DFT (r2SCAN) run on NbTiC2 (R-3m) finished: TD-DFT optical penetration depth δp at λ = 30.4 nm = 10.4 nm, TD-DFT optical penetration depth δp at λ = 58.4 nm = 6.2 nm, reflectance at a wavelength of 30.4 nm from time-dependent density functional theory = 1.32 %, reflectance at a wavelength of 58.4 nm from time-dependent density functional theory = 31.1 %